{"formula": "CaMnF4", "sg": "I4/mcm", "xc": "PBE+U", "net moment [μB/atom]": 0.0}
{"formula": "RuPdGe", "sg": "P4/nmm", "case": "-1.5% biaxial strain in the (001) plane", "xc": "PBE", "net moment [μB/atom]": 0.1}
{"formula": "hexagonal Ni₃Co₃Al₂", "sg": "P6̄m2, No. 187", "case": "on the lattice of Ir3Co3Al2", "xc": "r2SCAN", "net moment [μB/atom]": 0.7}
{"formula": "orthorhombic NbVO₄", "sg": "Cmmm, No. 65", "case": "+0.75% uniaxial strain along [001]", "xc": "r2SCAN", "net moment [μB/atom]": 0.3}